DFT results

PBE against the same mixture predicts that MgAgSb (Cmcm) (compare: mixture) has a formation energy from competing phases (GGA-PBE) of 50 meV/atom.

PBE against the same mixture predicts that LaNi2SbO6 (P6_3/m) (compare: mixture) has a formation energy from competing phases (GGA-PBE) of 5 meV/atom.